Simulation summary

ordered AgCd2In0.5Ga0.5Se4 (space group Amm2) by HSE06 → avg. distance from In to its 4 NNs 2.586 angstrom
ordered ZnAl0.75In0.25NO (space group P1) by r²SCAN → avg. distance from In to its 4 NNs 2.112 angstrom
YInGa2Al2N6 (space group C2) by PBEsol → avg. distance from In to its 4 NNs 2.155 angstrom, avg. distance from Y to its 4 NNs 2.198 angstrom
Cu4ScInAl2Se8 (space group Amm2) by r²SCAN → avg. distance from In to its 4 NNs 2.620 angstrom
ordered In0.1Ga0.1Al0.8As0.4Sb0.6 (space group Pm) by r²SCAN → avg. distance from In to its 4 NNs 2.749 angstrom, avg. distance from Ga to its 4 NNs 2.618 angstrom
ordered In0.5Ga0.1Al0.4P0.6Sb0.4 (space group Cm) by r²SCAN → avg. distance from In to its 4 NNs 2.632 angstrom, avg. distance from Ga to its 4 NNs 2.521 angstrom
ordered In0.5Ga1.5S3 (space group P1) by r²SCAN → avg. distance from In to its 4 NNs 2.536 angstrom
ordered In0.25Ga0.75P0.5As0.5 (space group Cm) by HSE06 → avg. distance from In to its 4 NNs 2.549 angstrom, avg. distance from Ga to its 4 NNs 2.429 angstrom
In4Al2AsSb5 (space group C2) by HSE06 → avg. distance from In to its 4 NNs 2.800 angstrom
Ag4AlIn3Se8 (space group C2) by HSE06 → avg. distance from In to its 4 NNs 2.598 angstrom, avg. distance from Al to its 4 NNs 2.414 angstrom
GaScInN3 (space group Cc) by HSE06 → avg. distance from In to its 4 NNs 2.155 angstrom, avg. distance from Sc to its 4 NNs 2.092 angstrom